Calculated properties

crystal & symmetry & theory & result \\
\hline
rhombohedral ordered Ga0.5Al1.5O3 & #146 & r2SCAN meta-GGA & calculated density 4.67 g/cm3; energy above the lowest-energy combination of other phases 10 meV atom⁻¹; cohesion energy 6.06 eV/atom \\
CsTi3Sn2Sb3 & P6/mmm & r2SCAN+rVV10 & calculated density 6.11 g/cm3; energy above the lowest-energy combination of other phases 72 meV atom⁻¹; cohesion energy 3.86 eV/atom; total density of states (TDOS) at E_F 0.58 per eV per atom \\
monoclinic Cs2Sc3O2N2 & #11 & r2SCAN+rVV10 & calculated density 2.97 g/cm3; cohesion energy 5.57 eV/atom; total density of states (TDOS) at E_F 0.20 per eV per atom \\
trigonal Zr5SnB8Bi & #156 & r2SCAN+rVV10 & calculated density 7.12 g/cm3; energy above the lowest-energy combination of other phases 74 meV atom⁻¹; cohesion energy 6.64 eV/atom; total density of states (TDOS) at E_F 0.28 per eV per atom \\
elpasolite Cs2KAlF6 & - & r2SCAN meta-GGA & calculated density 4.25 g/cm3; cohesion energy 4.57 eV/atom \\
triclinic Cs6Pb5InBr18 & #2 & HSEsol & calculated density 4.82 g/cm3; energy above the lowest-energy combination of other phases 14 meV atom⁻¹ \\
Sb2SiO5 & P21 & r2SCAN meta-GGA & calculated density 4.00 g/cm3; cohesion energy 4.95 eV/atom \\
rhombohedral Zr13Pd11Cu2Pb13 & #146 & r2SCAN meta-GGA & calculated density 10.00 g/cm3; energy above the lowest-energy combination of other phases 26 meV atom⁻¹; cohesion energy 4.74 eV/atom; total density of states (TDOS) at E_F 0.22 per eV per atom \\
rhombohedral Zn2CoFe3O8 & #166 & r2SCAN+U & calculated density 5.39 g/cm3 \\
monoclinic TmMoO4Br & #12 & r2SCAN meta-GGA & calculated density 5.67 g/cm3; energy above the lowest-energy combination of other phases 8 meV atom⁻¹ \\
K2Sc6Se9 & P-31m & r2SCAN meta-GGA & calculated density 4.08 g/cm3; energy above the lowest-energy combination of other phases 17 meV atom⁻¹; cohesion energy 4.76 eV/atom; total density of states (TDOS) at E_F 0.32 per eV per atom \\
orthorhombic K3TaTe4 & #31 & r2SCAN+rVV10 & calculated density 4.17 g/cm3; energy above the lowest-energy combination of other phases 25 meV atom⁻¹; cohesion energy 3.56 eV/atom \\
tetragonal K2Ca3Co8Ge8 & #139 & r2SCAN+rVV10 & calculated density 5.22 g/cm3; energy above the lowest-energy combination of other phases 53 meV atom⁻¹; cohesion energy 4.15 eV/atom; total density of states (TDOS) at E_F 0.32 per eV per atom \\
triclinic Mg4Ti7O13(BO3) & #1 & r2SCAN+U & calculated density 3.71 g/cm3 \\
tetragonal Ta5S2 & #139 & optB88-vdW & calculated density 13.23 g/cm3; energy above the lowest-energy combination of other phases 38 meV atom⁻¹; total density of states (TDOS) at E_F 0.47 per eV per atom \\
trigonal PtGe2Te2I2Cl2 & #164 & r2SCAN+D4 & calculated density 5.72 g/cm3; energy above the lowest-energy combination of other phases 74 meV atom⁻¹ \\